Computed values

According to DFT (r2SCAN), L12 ZrRh3 has an elastic stiffness coefficient c33 of 345 GPa, an elastic stiffness coefficient c44 of 151 GPa and an elastic stiffness coefficient c66 of 151 GPa.